Simulation summary

| Compound | Space group | System | Theory | Remark | Cleavage energy E_cl [J m-2] |
|---|---|---|---|---|---|
| VOCl | Pmmn | sheet, 1 layer | PBE+D3(BJ) | - | 0.3 |
| tin zinc oxide Sn₃ZnO₄ | Pmm2 | free-standing 2D crystal, 3 layers | MACE-MPA-0+D3(BJ) (machine-learned potential) | - | 0.5 |
| skippenite (Bi₂Se₂Te) | - | free-standing 2D crystal, 2 layers | r2SCAN+D3(BJ) | - | 0.3 |
| 14H-cadmium iodide | - | free-standing 2D crystal, 2 layers | PET-OMat-S+D3(BJ) (machine-learned potential) | - | 0.2 |
| magnesium mercury iodide MgHgI₄ | P2₁/m | free-standing 2D crystal, 2 layers | PBE+D3(BJ) | - | 0.2 |
| boron arsenide (BAs) | P6₃/mmc | free-standing 2D crystal, 1 layer | DFT-LDA | - | 0.2 |
| Pb₃K₂C₃O₉F₂ | P6₃/mmc | free-standing 2D crystal, 1 layer | PBE+D3(BJ) | - | 0.5 |
| VSeTe | P-3m1 | sheet, 3 layers | PBE+D2 | doubtful: it includes the strain energy of another functional's geometry | 0.4 |
| Mg₃ICl₅ | P31m | free-standing 2D crystal, 1 layer | r2SCAN+rVV10 | - | 0.1 |
| titanium(III) oxychloride (TiOCl) | Pmmn | free-standing 2D crystal, 1 layer | r2SCAN+D3(BJ) | - | 0.3 |
| MoReSe4 | Cm | sheet, 1 layer | PBE+D3(BJ) | - | 0.6 |
| antimony trisulfide (Sb₂S₃) | Pnma | free-standing 2D crystal, 1 layer | DFT-LDA | - | 0.5 |